First-principles data

formula  space group  method  bulk modulus [GPa]
In8La2Sr3Ba3  I4/mmm, tetragonal  SevenNet-0 (machine-learned potential)  28